DFT results

rhombohedral Cu₃TaS₃Te (space group R3m), +2% axial strain along [11̄00] at fixed cross-section by hybrid DFT (HSE06) → calculated electronic band gap 2.51 eV